| Formula | Space group | Method | Result |
|---|---|---|---|
| TiTaGeC | No. 186 | r²SCAN | mean Bader basin volume (Ti) 9.3 Å³; mean Bader basin volume (Ta) 13.1 Å³; mean Bader basin volume (Ge) 20.2 Å³; mean Bader basin volume (C) 12.1 Å³ |
| TbRh2Ge2 | No. 139 | r²SCAN | colour CIELAB (L*) 75; colour CIELAB (a*) 2; colour CIELAB (b*) 6; colour CIELAB (C*) 7 |